Computed values

Formula & Space group & Functional & Current spin polarization (I_maj − I_min)/(I_maj + I_min) [%] & Minimum plasma frequency over all directions [eV] & ωp (maximum over directions) [eV] & Electron mean free path–resistivity product λρ_0 [10⁻¹⁶ Ω m²] & Minimum ρλ over the transport axes [10⁻¹⁶ Ω m²] & Worst-axis ρλ product [10⁻¹⁶ Ω m²] \\
\hline
Y4Ni3Ir & Pmm2 & r2SCAN & 0.00 & 2.38 & 4.22 & 15.3 & 11.6 & 33.8 \\
VNi15Al4 & P4/m, no. 83 & r2SCAN & 15 & 2.32 & 2.76 & 20.1 & 15.7 & 23.4 \\
ordered RhIn0.2Al0.8 & P4/mmm, no. 123 & r2SCAN & 0.00 & 4.51 & 4.66 & 18.3 & 16.7 & 19.2 \\
Mn3FeAl4 & P4/mmm & r2SCAN & -30 & 3.21 & 4.42 & 16.1 & 12.9 & 18.3 \\